Relaxed structures from a DFT study of an ordered monolayer of the sulfonic acid C6H6O3S (R-SO3H → RSO3* + H*, R = phenyl, H* on a surface anion) on bare hexagonal La2O3(0001)

They can include metastable forms, forms that only their symmetry keeps from distorting, and reference structures, such as a clean host or a free molecule. Many lattices were held, and may come from another functional. Learned potentials proposed many of the starting structures, and made any amorphous part.

A slab (12 C, 12 H, 12 La, 24 O and 2 S atoms), relaxed in rev-vdW-DF2 with the first 15 atoms held:
62
Lattice="-5.893 -3.4023 0 0 -6.8046 0 0 0 36" pbc="T T F"
O -1.966 -5.671 1
O -3.93 -2.269 1
O -0.001 -2.269 1
La -3.93 -4.537 1.603
La -0.001 -4.537 1.603
La -1.965 -1.135 1.603
O -3.931 -6.804 3.106
O -0.002 -6.804 3.106
O -1.966 -3.402 3.106
La -1.969 -5.674 4.585
La -3.933 -2.271 4.585
La -0.005 -2.271 4.585
O -3.933 -4.539 5.241
O -0.004 -4.539 5.241
O -1.968 -1.137 5.241
O -3.86 -2.314 7.043
O -2.034 -5.713 7.065
O -0.005 -2.201 7.072
La -1.982 -7.94 7.712
La -3.939 -4.536 7.747
La -0.01 -4.499 7.7
O -5.726 -9.868 9.009
O -4.205 -7.138 9.371
O -1.762 -3.762 9.393
H -0.291 -0.311 9.617
O -1.582 -1.118 10.232
O -4.186 -4.602 10.564
La -3.756 -2.343 10.689
La -2.168 -5.714 10.782
La -5.881 -6.035 11.022
O -0.038 -4.969 11.662
O -3.405 -7.377 12.506
H -5.851 -8.747 12.568
O -1.819 -2.36 12.824
O -2.72 -4.772 13.076
O -4.413 -3.045 13.338
S -2.275 -7.864 13.356
O -5.067 -5.391 13.446
O -1.207 -6.886 13.454
S -4 -4.408 13.691
H -4.858 -7.291 14.585
C -2.893 -8.076 15
H -1.7 -5.237 15.217
C -4.174 -7.653 15.353
C -3.704 -4.474 15.446
H -1.016 -2.125 15.635
C -2.487 -4.968 15.927
H -5.659 -3.699 15.915
C -1.994 -1.754 15.952
C -4.734 -4.119 16.317
C -4.536 -7.666 16.698
H -5.532 -7.321 16.989
C -2.321 -5.133 17.302
C -2.365 -1.75 17.296
C -3.629 -8.095 17.668
H -1.379 -5.533 17.686
C -4.56 -4.304 17.689
H -1.67 -2.125 18.051
C -3.358 -4.814 18.181
H -5.366 -4.032 18.377
H -3.915 -8.087 18.724
H -3.227 -4.961 19.257

A slab (12 C, 12 H, 12 La, 24 O and 2 S atoms), relaxed in rev-vdW-DF2 with the first 15 atoms held:
62
Lattice="-5.893 -3.4023 0 0 -6.8046 0 0 0 36" pbc="T T F"
O -1.966 -5.671 1
O -3.93 -2.269 1
O -0.001 -2.269 1
La -3.93 -4.537 1.603
La -0.001 -4.537 1.603
La -1.965 -1.135 1.603
O -3.931 -6.804 3.106
O -0.002 -6.804 3.106
O -1.966 -3.402 3.106
La -1.969 -5.674 4.585
La -3.933 -2.271 4.585
La -0.005 -2.271 4.585
O -3.933 -4.539 5.241
O -0.004 -4.539 5.241
O -1.968 -1.137 5.241
O -2.038 -5.705 7.042
O -3.85 -2.319 7.06
O -0.008 -2.214 7.074
La -5.89 -7.909 7.701
La -1.967 -7.918 7.719
La -3.943 -4.545 7.739
O -0.009 -6.481 8.97
O -4.103 -7.197 9.365
O -1.667 -3.791 9.429
H -0.152 -0.364 9.664
O -4.214 -4.62 10.308
O -1.576 -1.197 10.412
La -3.677 -2.379 10.667
La -2.133 -5.749 10.753
La -5.838 -6.08 11.049
O -5.786 -8.433 11.63
H -5.808 -8.81 12.539
O -2.494 -3.951 12.557
O -3.141 -8.113 12.911
O -4.091 -5.721 12.956
O -1.457 -6.414 13.3
S -3.604 -4.417 13.444
O -0.827 -1.96 13.4
S -1.895 -7.779 13.613
O -4.656 -3.426 13.577
H -0.988 -3.841 14.622
H -4.244 -8.588 15.131
C -2.946 -4.623 15.076
C -2.233 -7.845 15.357
C -1.66 -4.196 15.403
C -3.454 -8.322 15.837
H -4.814 -5.463 15.757
H -0.269 -0.282 15.818
C -3.829 -5.093 16.051
C -1.198 -7.493 16.226
C -1.279 -4.187 16.745
H -0.282 -3.831 17.016
C -3.617 -8.485 17.214
C -3.436 -5.075 17.388
H -4.559 -8.883 17.6
C -1.374 -0.861 17.597
C -2.167 -4.606 17.735
C -2.579 -8.17 18.091
H -4.12 -5.439 18.158
H -0.567 -0.59 18.284
H -1.865 -4.582 18.786
H -2.709 -8.316 19.166

A slab (12 C, 12 H, 12 La, 24 O and 2 S atoms), relaxed in rev-vdW-DF2 with the first 15 atoms held:
62
Lattice="-5.893 -3.4023 0 0 -6.8046 0 0 0 36" pbc="T T F"
O -1.966 -5.671 1
O -3.93 -2.269 1
O -0.001 -2.269 1
La -3.93 -4.537 1.603
La -0.001 -4.537 1.603
La -1.965 -1.135 1.603
O -3.931 -6.804 3.106
O -0.002 -6.804 3.106
O -1.966 -3.402 3.106
La -1.969 -5.674 4.585
La -3.933 -2.271 4.585
La -0.005 -2.271 4.585
O -3.933 -4.539 5.241
O -0.004 -4.539 5.241
O -1.968 -1.137 5.241
O -2.033 -5.715 7.048
O -3.876 -2.311 7.059
O -0.003 -2.199 7.058
La -5.888 -7.886 7.71
La -3.917 -4.543 7.703
La -1.968 -1.144 7.739
O -0.188 -6.463 9.036
O -4.091 -7.164 9.358
O -1.697 -3.677 9.356
H -5.596 -3.726 9.61
O -4.315 -4.541 10.209
La -2.141 -5.725 10.655
O -1.736 -1.181 10.674
La -3.764 -2.288 10.765
La -0.04 -2.552 11.129
O -0.011 -4.882 11.639
H -0.06 -5.269 12.54
O -2.504 -3.989 12.47
O -4.056 -5.784 12.941
O -4.862 -3.521 12.918
O -3.242 -8.263 13.157
S -3.725 -4.375 13.236
O -1.543 -6.529 13.378
O -0.927 -2.062 13.746
S -1.995 -7.857 13.819
H -1.304 -4.845 14.793
C -3.349 -4.166 14.949
H -4.452 -7.004 15.051
H -5.302 -3.346 15.316
C -2.459 -7.691 15.539
C -2.091 -4.499 15.461
C -4.361 -3.666 15.766
C -3.737 -7.207 15.853
H -0.576 -1.609 16.278
C -1.541 -1.178 16.545
C -1.882 -4.399 16.833
C -4.135 -3.569 17.139
C -4.067 -6.986 17.189
H -0.913 -4.682 17.249
H -5.055 -6.594 17.44
C -2.906 -3.952 17.672
H -4.922 -3.178 17.789
C -1.879 -7.745 17.879
C -3.138 -7.241 18.202
H -2.734 -3.882 18.75
H -1.159 -1.172 18.669
H -3.403 -7.053 19.246

A slab (12 C, 12 H, 16 La, 30 O and 2 S atoms), relaxed in rev-vdW-DF2 with the first 20 atoms held:
72
Lattice="-7.8573 0 0 0 -6.8046 0 0 0 36" pbc="T T F"
O -5.894 -5.671 1
O -1.966 -5.671 1
O -3.93 -2.268 1
O -0.001 -2.268 1
La -3.93 -4.537 1.603
La -0.001 -4.537 1.603
La -5.894 -1.135 1.603
La -1.965 -1.135 1.603
O -5.895 -3.402 3.106
O -1.966 -3.402 3.106
O -3.931 0 3.106
O -0.002 0 3.106
La -5.898 -5.674 4.585
La -1.969 -5.674 4.585
La -3.933 -2.271 4.585
La -0.005 -2.271 4.585
O -3.933 -4.539 5.241
O -0.004 -4.539 5.241
O -5.897 -1.137 5.241
O -1.969 -1.137 5.241
O -5.956 -5.624 7.013
O -3.876 -2.221 7.014
O -1.936 -5.729 7.141
O -0.04 -2.328 7.141
La -3.965 -4.512 7.698
La -5.868 -1.109 7.698
La -0.009 -4.577 7.758
La -1.965 -1.173 7.759
O -4.203 -6.561 9.335
O -2.502 -3.638 9.333
O -5.635 -3.158 9.334
O -7.335 -0.234 9.33
O -0.067 -4.473 10.317
O -1.912 -1.071 10.314
La -5.927 -5.601 10.7
La -7.786 -2.178 10.75
La -3.912 -2.197 10.697
La -2.053 -5.58 10.75
O -3.986 -4.426 11.725
O -5.856 -1.026 11.727
H -3.923 -4.399 12.7
H -5.915 -1.005 12.702
O -6.776 -3.404 12.789
O -3.082 -0.008 12.778
O -0.998 -4.677 13.191
O -1 -1.27 13.2
O -6.642 -5.744 13.354
O -3.21 -2.346 13.352
S -7.434 -4.51 13.524
S -2.424 -1.107 13.523
H -4.51 -6.549 14.91
H -5.362 -3.153 14.941
C -7.314 -4.051 15.236
C -2.563 -0.645 15.232
C -3.735 -6.8 15.64
C -6.148 -3.402 15.66
H -1.399 -4.833 15.758
H -0.63 -1.431 15.78
C -0.488 -4.356 16.125
C -1.545 -0.953 16.135
C -3.887 -6.463 16.985
C -6.014 -3.064 17.007
H -4.793 -5.945 17.311
H -5.113 -2.545 17.344
C -0.338 -4.017 17.472
C -1.714 -0.616 17.48
C -2.88 -6.779 17.905
C -7.034 -3.376 17.912
H -1.142 -4.245 18.175
H -0.92 -0.846 18.194
H -3.003 -6.514 18.958
H -6.926 -3.109 18.966

A slab (12 C, 12 H, 16 La, 30 O and 2 S atoms), relaxed in rev-vdW-DF2 with the first 20 atoms held:
72
Lattice="-7.8573 0 0 0 -6.8046 0 0 0 36" pbc="T T F"
O -5.894 -5.671 1
O -1.966 -5.671 1
O -3.93 -2.268 1
O -0.001 -2.268 1
La -3.93 -4.537 1.603
La -0.001 -4.537 1.603
La -5.894 -1.135 1.603
La -1.965 -1.135 1.603
O -5.895 -3.402 3.106
O -1.966 -3.402 3.106
O -3.931 0 3.106
O -0.002 0 3.106
La -5.898 -5.674 4.585
La -1.969 -5.674 4.585
La -3.933 -2.271 4.585
La -0.005 -2.271 4.585
O -3.933 -4.539 5.241
O -0.004 -4.539 5.241
O -5.897 -1.137 5.241
O -1.969 -1.137 5.241
O -5.831 -5.625 7.011
O -0.046 -2.22 7.006
O -2.002 -5.731 7.178
O -3.935 -2.327 7.156
La -7.809 -4.505 7.707
La -1.979 -1.201 7.732
La -5.945 -1.09 7.729
La -3.934 -4.573 7.77
O -1.417 -3.644 9.311
O -7.588 -6.468 9.402
O -6.186 -3.102 9.416
O -4.543 -0.221 9.412
O -2.057 -1.086 10.159
O -3.866 -4.455 10.312
La -1.858 -5.613 10.633
La -5.843 -5.601 10.826
La -4.089 -2.177 10.773
La -0.112 -2.217 10.759
O -0.104 -4.426 11.821
O -5.981 -1.031 11.84
O -3.239 -0.038 12.728
H -7.816 -4.546 12.793
O -5.109 -3.922 12.813
O -2.3 -2.295 12.779
H -6.044 -1.24 12.806
O -0.813 -0.362 12.752
S -2.119 -0.883 13.216
H -2.884 -4.172 13.995
S -5.751 -3.702 14.15
O -6.082 -2.281 14.344
O -6.882 -4.611 14.376
C -3.186 -4.227 15.039
C -2.112 -0.86 14.977
H -7.806 -0.866 15.08
H -4.279 -0.872 15.113
C -4.531 -4.096 15.38
C -0.883 -0.882 15.641
C -3.333 -0.887 15.658
H -1.177 -4.48 15.78
C -2.234 -4.393 16.049
C -4.952 -4.168 16.713
H -6.014 -4.077 16.955
C -3.311 -0.945 17.049
C -0.886 -0.938 17.035
C -2.642 -4.445 17.381
H -7.79 -0.955 17.57
H -4.254 -0.967 17.599
C -3.998 -4.346 17.712
C -2.093 -0.973 17.735
H -1.898 -4.573 18.172
H -4.313 -4.403 18.757
H -2.088 -1.019 18.827

A slab (12 C, 12 H, 16 La, 30 O and 2 S atoms), relaxed in rev-vdW-DF2 with the first 20 atoms held:
72
Lattice="-7.8573 0 0 0 -6.8046 0 0 0 36" pbc="T T F"
O -5.894 -5.671 1
O -1.966 -5.671 1
O -3.93 -2.268 1
O -0.001 -2.268 1
La -3.93 -4.537 1.603
La -0.001 -4.537 1.603
La -5.894 -1.135 1.603
La -1.965 -1.135 1.603
O -5.895 -3.402 3.106
O -1.966 -3.402 3.106
O -3.931 0 3.106
O -0.002 0 3.106
La -5.898 -5.674 4.585
La -1.969 -5.674 4.585
La -3.933 -2.271 4.585
La -0.005 -2.271 4.585
O -3.933 -4.539 5.241
O -0.004 -4.539 5.241
O -5.897 -1.137 5.241
O -1.969 -1.137 5.241
O -5.86 -5.618 7.01
O -0.072 -2.222 7.008
O -1.964 -5.731 7.15
O -3.898 -2.331 7.179
La -3.92 -4.611 7.722
La -7.822 -4.489 7.73
La -5.953 -1.101 7.706
La -1.966 -1.172 7.779
O -4.465 -0.229 9.286
O -7.579 -6.5 9.401
O -1.345 -3.621 9.421
O -6.173 -3.037 9.427
O -3.843 -4.473 10.148
O -2.035 -1.06 10.325
La -4.048 -2.201 10.617
La -5.793 -5.6 10.723
La -1.818 -5.575 10.773
La -0.061 -2.192 10.871
O -7.75 -4.47 11.808
O -5.795 -0.984 11.814
O -2.654 -3.519 12.686
O -3.702 -5.731 12.761
H -7.685 -4.376 12.78
O -5.092 -3.728 12.752
H -5.829 -0.96 12.795
O -0.886 -0.224 12.842
S -3.805 -4.311 13.187
O -7.837 -2.297 13.677
H -3.115 -0.895 14.006
S -0.232 -0.877 14.009
O -6.896 -0.169 14.477
C -3.766 -4.263 14.949
H -1.602 -4.184 15.013
C -2.781 -0.89 15.044
H -5.922 -4.295 15.113
C -1.416 -0.846 15.334
C -2.526 -4.234 15.595
C -4.972 -4.284 15.651
H -4.775 -0.887 15.857
C -3.706 -0.881 16.088
C -0.959 -0.81 16.654
H -7.743 -0.76 16.852
C -4.928 -4.279 17.046
C -2.504 -4.232 16.987
C -3.258 -0.85 17.41
H -1.546 -4.204 17.511
H -5.862 -4.291 17.613
C -3.7 -4.256 17.709
C -1.889 -0.819 17.693
H -3.982 -0.843 18.229
H -1.543 -0.787 18.729
H -3.673 -4.25 18.802

A slab (12 C, 12 H, 20 La, 36 O and 2 S atoms), relaxed in rev-vdW-DF2 with the first 25 atoms held:
82
Lattice="-9.8216 3.4023 0 0 -6.8046 0 0 0 36" pbc="T T F"
O -1.966 -5.671 1
O -7.859 -2.269 1
O -3.93 -2.269 1
O -0.001 -2.269 1
O -5.894 1.134 1
La -3.93 -4.537 1.603
La -0.001 -4.537 1.603
La -5.894 -1.135 1.603
La -1.965 -1.135 1.603
La -7.858 2.267 1.603
O -5.895 -3.402 3.106
O -1.966 -3.402 3.106
O -7.859 0 3.106
O -3.931 0 3.106
O -0.002 0 3.106
La -1.969 -5.674 4.585
La -7.862 -2.271 4.585
La -3.933 -2.271 4.585
La -0.005 -2.271 4.585
La -5.898 1.131 4.585
O -3.933 -4.539 5.241
O -0.004 -4.539 5.241
O -5.897 -1.137 5.241
O -1.968 -1.137 5.241
O -7.861 2.265 5.241
O -5.878 1.071 6.95
O -1.905 -5.725 7.11
O -0.087 -2.321 7.123
O -7.835 -2.186 7.098
O -3.958 -2.176 7.121
La -3.968 -4.542 7.703
La -7.805 2.25 7.68
La -9.812 -1.157 7.757
La -5.911 -1.065 7.753
La -1.984 -1.141 7.761
O -5.91 -3.737 9.302
O -2.5 -3.619 9.347
O -7.78 0.363 9.262
O -4.013 0.379 9.312
O -9.245 3.112 9.329
O -0.09 -4.575 10.276
O -1.87 -1.078 10.413
O -5.941 -1.206 10.612
La -9.725 1.141 10.632
La -7.91 -2.313 10.705
La -3.905 -2.223 10.681
La -5.903 1.104 10.705
La -2.126 -5.607 10.774
O -3.993 -4.338 11.867
O -7.883 2.304 11.899
O -3.636 -0.409 12.557
H -4.202 -4.395 12.82
O -8.5 -0.778 12.77
H -7.758 2.107 12.847
O -0.928 -3.217 12.942
O -0.63 -5.652 13.043
S -0.038 -4.331 13.341
O -5.712 0.557 13.418
S -4.707 -0.506 13.6
O -5.246 -1.864 13.672
H -1.958 -0.835 14.417
H -7.623 -1.595 15.004
C -9.646 -0.826 15.098
C -3.886 -0.175 15.142
C -2.527 -0.472 15.276
H -1.799 -3.412 15.428
C -8.433 -1.249 15.652
C -0.866 -3.744 15.89
H -5.687 0.569 16.075
C -4.632 0.324 16.214
C -1.909 -0.269 16.511
H -0.842 -0.479 16.62
C -8.273 -1.185 17.037
C -0.686 -3.676 17.271
C -4.004 0.513 17.445
H -7.329 -1.507 17.484
C -2.647 0.213 17.595
C -9.306 -0.697 17.844
H -1.49 -3.286 17.899
H -4.576 0.905 18.29
H -2.155 0.375 18.557
H -9.169 -0.64 18.926

A slab (12 C, 12 H, 20 La, 36 O and 2 S atoms), relaxed in rev-vdW-DF2 with the first 25 atoms held:
82
Lattice="-9.8216 3.4023 0 0 -6.8046 0 0 0 36" pbc="T T F"
O -1.966 -5.671 1
O -7.859 -2.269 1
O -3.93 -2.269 1
O -0.001 -2.269 1
O -5.894 1.134 1
La -3.93 -4.537 1.603
La -0.001 -4.537 1.603
La -5.894 -1.135 1.603
La -1.965 -1.135 1.603
La -7.858 2.267 1.603
O -5.895 -3.402 3.106
O -1.966 -3.402 3.106
O -7.859 0 3.106
O -3.931 0 3.106
O -0.002 0 3.106
La -1.969 -5.674 4.585
La -7.862 -2.271 4.585
La -3.933 -2.271 4.585
La -0.005 -2.271 4.585
La -5.898 1.131 4.585
O -3.933 -4.539 5.241
O -0.004 -4.539 5.241
O -5.897 -1.137 5.241
O -1.968 -1.137 5.241
O -7.861 2.265 5.241
O -3.95 -2.304 7.004
O -9.806 1.089 6.995
O -7.936 -2.247 7.071
O -5.837 1.151 7.065
O -1.959 -5.641 7.186
La -1.959 -1.178 7.704
La -5.908 -1.142 7.676
La -7.864 2.259 7.681
La -3.909 -4.496 7.752
La -0.031 -4.49 7.783
O -1.92 -3.017 9.144
O -6.211 -3.357 9.296
O -4.185 -0.436 9.339
O -7.576 0.06 9.3
O -9.612 3.004 9.334
O -3.868 -4.64 10.264
O -0.064 -4.649 10.52
La -7.886 -2.344 10.636
La -5.859 1.085 10.625
La -3.868 -2.315 10.728
La -0.11 -2.314 10.77
La -1.996 -5.784 11.027
O -1.992 -1.186 11.445
O -5.923 -1.136 11.676
O -7.88 2.193 11.706
H -6.072 -1.238 12.637
H -7.763 2.31 12.67
O -5.346 -3.859 12.804
O -2.907 -3.763 12.873
O -4.043 0.875 12.929
O -0.744 -5.642 13.345
S -4.114 -4.5 13.312
O -8.153 -1.927 13.27
O -9.618 0.051 13.251
S -9.448 -1.34 13.689
C -4.164 -4.428 15.079
H -5.782 -2.996 15.118
H -2.549 -5.852 15.27
C -9.401 -1.291 15.467
H -8.762 -3.352 15.617
H -0.227 -2.643 15.562
C -5.077 -3.583 15.712
C -3.252 -5.204 15.8
C -9.752 -0.12 16.139
C -9.034 -2.446 16.165
C -5.072 -3.514 17.107
C -3.259 -5.124 17.191
C -9.725 -0.104 17.535
H -5.78 -2.856 17.615
C -9.011 -2.419 17.559
H -2.548 -5.719 17.769
C -4.165 -4.281 17.842
H -8.718 -3.314 18.113
H -0.181 -2.595 18.07
C -9.353 -1.248 18.244
H -4.164 -4.222 18.933
H -9.33 -1.229 19.336

A slab (12 C, 12 H, 20 La, 36 O and 2 S atoms), relaxed in rev-vdW-DF2 with the first 25 atoms held:
82
Lattice="-9.8216 3.4023 0 0 -6.8046 0 0 0 36" pbc="T T F"
O -1.966 -5.671 1
O -7.859 -2.269 1
O -3.93 -2.269 1
O -0.001 -2.269 1
O -5.894 1.134 1
La -3.93 -4.537 1.603
La -0.001 -4.537 1.603
La -5.894 -1.135 1.603
La -1.965 -1.135 1.603
La -7.858 2.267 1.603
O -5.895 -3.402 3.106
O -1.966 -3.402 3.106
O -7.859 0 3.106
O -3.931 0 3.106
O -0.002 0 3.106
La -1.969 -5.674 4.585
La -7.862 -2.271 4.585
La -3.933 -2.271 4.585
La -0.005 -2.271 4.585
La -5.898 1.131 4.585
O -3.933 -4.539 5.241
O -0.004 -4.539 5.241
O -5.897 -1.137 5.241
O -1.968 -1.137 5.241
O -7.861 2.265 5.241
O -3.958 -2.307 6.997
O -9.81 1.096 6.998
O -7.916 -2.25 7.054
O -5.824 1.157 7.077
O -1.983 -5.644 7.203
La -0.021 -4.5 7.747
La -1.975 -1.186 7.705
La -5.899 -1.14 7.687
La -7.856 2.264 7.68
La -3.909 -4.479 7.784
O -2.014 -3.027 9.146
O -6.222 -3.333 9.311
O -7.544 0.056 9.294
O -9.612 2.965 9.32
O -4.134 -0.4 9.364
O -0.045 -4.649 10.239
O -3.897 -4.622 10.477
La -5.878 1.061 10.636
La -7.907 -2.327 10.658
La -0.079 -2.325 10.717
La -3.828 -2.308 10.808
La -1.959 -5.799 10.918
O -1.945 -1.185 11.441
O -5.911 -1.203 11.736
O -7.861 2.242 11.682
H -7.701 2.118 12.639
O -1.139 -3.811 12.721
H -6.016 -1.048 12.696
O -9.786 -2.561 12.914
O -8.53 -0.47 12.932
O -3.221 1.101 13.229
O -5.618 1.53 13.242
O -4.079 -3.369 13.297
S -9.802 -1.132 13.296
S -4.283 -4.78 13.66
H -1.361 -2.638 14.92
C -0.193 -4.451 15.053
C -4.277 -4.837 15.439
H -8.928 -2.884 15.414
H -3.299 0.047 15.495
C -0.912 -3.379 15.587
H -5.221 -2.904 15.629
C -9.462 -2.043 15.864
C -3.743 0.851 16.087
C -4.831 -3.775 16.16
C -1.071 -3.302 16.971
C -9.633 -1.954 17.246
H -1.643 -2.478 17.402
C -3.771 0.8 17.482
C -4.857 -3.84 17.553
C -0.524 -4.287 17.797
H -9.215 -2.728 17.894
H -3.347 -0.064 17.999
H -5.289 -3.014 18.124
C -4.329 -4.953 18.214
H -0.665 -4.227 18.879
H -4.344 -4.997 19.305
